Compound & Space group & Theory & Result \\
\hline
CsMnFeCl6 & P-31m & MACE-MPA-0 (machine-learned potential) & vt (polycrystal) 1.602 km/s; Debye temperature from elastic constants 167.5 K \\
NaLiHfTeO₆ & R3 & SevenNet-l3i5 (machine-learned potential) & lowest zone-centre optic mode frequency (negative when imaginary) 106.7 1/cm \\
Ca₂CrO₃I & P4/nmm & rVV10 & calculated density 4.257 g cm⁻³; average nearest-neighbour interatomic distance 2.230 Å; lattice parameter a 3.907 Å; lattice constant c 15.69 Å; mean I-site bond distance (CN = 9) 3.462 Å \\
Cu₂CoSnS₄ & Fmm2 & DFT (LDA) & magnetization M 0.00 μB per atom \\